{"formula": "ordered Ga0.25Al0.75N", "sg": "Cm, No. 8", "xc": "DFT (PBEsol)", "cell volume per atom [Å³/atom]": 10.7}
{"formula": "In4NP2As", "sg": "Amm2, No. 38", "case": "P = 8 GPa", "xc": "DFT (PBE)", "cell volume per atom [Å³/atom]": 22.2}
{"formula": "Fe2CuNi", "sg": "P3m1, No. 156", "xc": "EAM (force field)", "cell volume per atom [Å³/atom]": 11.7}
{"formula": "Cd4Hg2SSe5", "sg": "P3m1", "case": "+1% uniaxial strain along [0001]", "xc": "r2SCAN meta-GGA", "cell volume per atom [Å³/atom]": 28.7}